- tetragonal BaMg₈Al₄ (space group #139), neutral Mg vacancy (VMg) (10-fold site), 52-atom cell, μi = μi(pure element): r2SCAN+D3(BJ)+SOC (remark: doubtful: it includes the strain energy of another functional's geometry) formation energy E_f 1.1 eV
- Sc2ZnO4 (space group R3m), F substituting for O (site 2 of 4), 1 in 16: DFT-r2SCAN unit-cell edge length a 6.239 Å, c 14.95 Å, ⟨d⟩ from the doped site to its 4 NNs 2.231 Å, volumetric strain based on volume per atom 1.264 %